First-principles data

compound & symmetry & functional & formation energy [eV/atom] \\
\hline
SrPtAuSn$_{2}$ & P4/nmm, #129 & DFT (r2SCAN) & -0.75 \\
FeRh2S4 & Fd-3m & MACE-MPA-0 (machine-learned potential) & -0.42 \\
Mg$_{2}$Cu$_{3}$Ga & P6$_{3}$/mmc, #194 & DFT-PBEsol & -0.24 \\
Ni$_{4}$S & P-42$_{1}$c, #114 & DFT (r2SCAN) & -0.13 \\
Sr$_{3}$CaAu$_{8}$Al$_{4}$ & Imm2, #44 & PET-OMat-S (machine-learned potential) & -0.67 \\
Pd5Zn4Al & P4/mmm & DFT (r2SCAN) & -0.66 \\
Mg$_{4}$W$_{3}$TeO$_{16}$ & C2, #5 & DFT-PBEsol & -2.32 \\
Ti$_{5}$Al$_{3}$ & Fmmm, #69 & DFT (r2SCAN) & -0.32 \\